According to OFR2, Zn substituting for Al (site 2 of 7) in Hf5Al11 in P4mm (sublattice concentration 1/22) has an average DOS within approximately ±0.4 eV of the Fermi level of 0.360 states/eV per atom.

According to HSE06 hybrid DFT, Sr2PtCd3Ga4 in P-4m2 has an average DOS within approximately ±0.4 eV of the Fermi level of 0.356 states/eV per atom.